NH2-decorated Ge dangling bond with three Ge back-bonds near the Al2O3/Ge(001) interface, bottom interface Ge(001)/Al2O3, no. 2, 0.5 Å on the Ge side; HISS (remark: one site in one model; the site was built around H, so may be tight; a lower structure may be missing; its depth differs with its charge; not checked against measurements); dissociation energy into the defect plus a free NH2 radical (positive if bound), charge 0 conserved 2.82 eV; binding energy (positive if bound) relative to a free NH2 radical, Fermi level at the VBM of Ge 2.82 eV; NH2 binding energy vs. the free radical, positive when bound, EF at Ge mid-gap 2.72 eV; binding energy relative to an isolated NH2 radical (positive if bound), EF at the Ge conduction-band minimum 2.25 eV
As dangling bond (backed by one Al, one Ga and one In) with added NH2 near the interface of Al2O3 on As-terminated In0.5Ga0.5As(001), site in In0.5Ga0.5As, distance to interface 2 = 0.8 Å, lower (001) face with As termination, next to Al2O3; r2SCAN (remark: one site in one model; the defect moves or rebonds away from this site; the site was built around H, so may be tight; a lower structure may be missing; the passivant also bonds to other atoms; not checked against measurements); Eb (positive = bound) vs. free NH2 radical, EF = E_VBM of In0.5Ga0.5As 2.69 eV; Eb relative to an isolated NH2 radical (positive if bound), EF at midgap of In0.5Ga0.5As 2.78 eV
C dangling bond (backed by three C, a C on a Si site of the top layer) with added NH2 near the interface of SiO2 on the polar faces of 4H-SiC (model 4), 1.1 Å from the SiO2/4H-SiC(0001) Si-face interface (interface 1), on the 4H-SiC side; r2SCAN (remark: one site in one model; the site was built around H, so may be tight; a lower structure may be missing; the defect moves or rebonds away from this site; its depth differs with its charge; not checked against measurements); dissociation energy into the defect plus a free NH2 radical (positive if bound), charge +1 conserved 2.50 eV; binding energy (positive if bound) relative to a free NH2 radical (Fermi level at the VBM of 4H-SiC) 2.50 eV